r²SCAN shifted to the HSE06 gap + SOC predicts that freieslebenite (AgPbSbS3) has a theoretical onset above band gap of 0.19 eV, an onset of direct absorption at 10 per μm of 1.80 eV, a direct absorption at 589 nm of 19 per μm and an efficiency of an ideal solar cell 0.5 μm thick by direct absorption of 26.4 %.